Y2O3(111) (bixbyite, hydroxylated, 3.1 bridging OH/nm²), band of the bend of OH bonded to three Y (the lower in wavenumber of 2 such; 2 modes per cell) at the reacting site before the step O-H* + MoO2Cl2 → O-MoO2Cl* + HCl, 1.9 nm² supercell
functional: r2SCAN+rVV10
remark: such values missed their lab check in r2SCAN+rVV10
harmonic wavenumber of the lowest mode in the band: 494 cm-1
ω_harm (highest mode of the band): 518 cm-1

α-cristobalite SiO2(101) with 4.9 single silanols per nm², band of the Si-O stretch of OH bonded to Si (mixed with the bend of OH bonded to Si; motion of the slab's own bonds; 6 modes per cell) at the reacting site after the step Hf-O-H* + TiCl4 → Hf-O-TiCl3* + HCl (earlier: HfCl4 binds at O-H and loses Cl as HCl, then H2O replaces the grafted group's Cl with OH, releasing HCl (three times)), 1.6 nm² cell
functional: r2SCAN+rVV10
remark: such values missed their lab check in r2SCAN+rVV10; the product may have lower forms
harmonic wavenumber of the lowest mode in the band: 917 cm-1
ω_harm (highest mode of the band): 1005 cm-1
harmonic vibrational wavenumber for light polarised along the surface normal: 953 cm-1
infrared absorption wavenumber (harmonic approx., in-plane field): 942 cm-1